{"formula": "Ca2SiS8O28", "sg": "P21/c", "xc": "r²SCAN", "VB1–VB2 splitting [eV]": 0.00}
{"formula": "RbLiSiF₆", "sg": "P312", "xc": "r²SCAN", "VB1–VB2 splitting [eV]": 0.00}
{"formula": "Cs₂AgCdCl₅", "sg": "Cmc2₁", "xc": "r2SCAN+rVV10", "VB1–VB2 splitting [eV]": 0.00}
{"formula": "Rb₂La₂CeS₆", "sg": "C2/m", "xc": "r2SCAN+rVV10", "VB1–VB2 splitting [eV]": 0.10}
{"formula": "Li4PoO4", "sg": "Cmcm", "xc": "r²SCAN", "VB1–VB2 splitting [eV]": 0.62}
{"formula": "Ag₂Si₂O₅", "sg": "Pbcn", "xc": "r²SCAN", "VB1–VB2 splitting [eV]": 0.00}
{"formula": "bismuth germanate", "sg": "I4̄3d", "xc": "r²SCAN", "VB1–VB2 splitting [eV]": 0.00}
{"formula": "BaAgSb", "sg": "I4₁md", "xc": "r2SCAN+rVV10", "VB1–VB2 splitting [eV]": 0.63}
{"formula": "CsNbSBr₄", "sg": "C2", "xc": "r2SCAN+rVV10", "VB1–VB2 splitting [eV]": 0.02}
{"formula": "C₂₃H₂₂BrN₃O₃", "sg": "P1", "xc": "r2SCAN+rVV10", "VB1–VB2 splitting [eV]": 0.31}
{"formula": "K₂CaMgAs₂", "sg": "P4̄m2", "xc": "r2SCAN+rVV10", "VB1–VB2 splitting [eV]": 0.00}
{"formula": "C₁₁H₁₉Cl₂NO₃RuS₂", "sg": "P1̄", "xc": "r2SCAN+rVV10", "VB1–VB2 splitting [eV]": 0.00}
{"formula": "TlAsTeO6", "sg": "P312", "xc": "r²SCAN", "VB1–VB2 splitting [eV]": 1.13}
{"formula": "Zn₃GeF₈", "sg": "Cm", "xc": "r²SCAN", "VB1–VB2 splitting [eV]": 0.55}
{"formula": "FrYS₂", "sg": "P6₃/mmc", "xc": "r2SCAN+rVV10", "VB1–VB2 splitting [eV]": 0.00}
{"formula": "C₁₇H₁₂N₂O", "sg": "P1̄", "xc": "r2SCAN+rVV10", "VB1–VB2 splitting [eV]": 0.19}